First-principles data

Compound; Space group; lab value; Method; Result
LiNO2; Imm2; -; HSE; "density ρ 2.130 g/cc; ⟨d_NN⟩ 1.497 Å; unit-cell parameter a 3.230 Å; lattice parameter b 5.070 Å; unit cell dimension c 5.040 Å; average distance from the Li site to its 7 nearest neighbors 2.270 Å"
Sn2V2CGe3; Pmm2; -; GGA-PBEsol; "density ρ 5.695 g/cc; ⟨d_NN⟩ 2.318 Å; unit-cell parameter a 2.964 Å; lattice parameter b 4.246 Å; unit cell dimension c 13.19 Å; avg. 1NN shell distance (V site) 2.250 Å"
Fr3OBr; P63/mmc; -; r²SCAN; "density ρ 6.239 g/cc; ⟨d_NN⟩ 3.107 Å; unit-cell parameter a 8.068 Å; unit cell dimension c 7.223 Å; mean nearest-neighbour (NN) distance of bromine for a coordination number of 12 4.191 Å"
Nb2SrO6; Pbam; Nb2SrO6 (monoclinic, P21/c): density = 5.11 g/cm³ (298 K); HSE; "density ρ 5.116 g/cc; ⟨d_NN⟩ 1.959 Å; unit-cell parameter a 5.825 Å; lattice parameter b 10.74 Å; unit cell dimension c 3.834 Å; mean nearest-neighbour (NN) distance of strontium for a coordination number of 10 2.771 Å"
CdAg2SiO4; I-42m; -; r²SCAN; "density ρ 6.173 g/cc; ⟨d_NN⟩ 1.885 Å; unit-cell parameter a 4.645 Å; unit cell dimension c 10.48 Å; average distance from the Cd site to its 4 nearest neighbors 2.183 Å"
LiRbSe; P4/nmm; -; r²SCAN; "density ρ 3.574 g/cc; ⟨d_NN⟩ 2.926 Å; unit-cell parameter a 4.602 Å; unit cell dimension c 7.521 Å; average distance from the Rb site to its 9 nearest neighbors 3.471 Å"
SnPdAu; Imm2; -; r²SCAN; "density ρ 11.68 g/cc; ⟨d_NN⟩ 2.765 Å; unit-cell parameter a 3.462 Å; lattice parameter b 4.185 Å; unit cell dimension c 8.288 Å; average distance from the Pd site to its 4 nearest neighbors 2.755 Å"
MoSSe; Pnma; -; r²SCAN; "density ρ 6.468 g/cc; ⟨d_NN⟩ 2.486 Å; unit-cell parameter a 9.224 Å; lattice parameter b 3.387 Å; unit cell dimension c 6.804 Å; average distance from the Mo site to its 7 nearest neighbors 2.545 Å"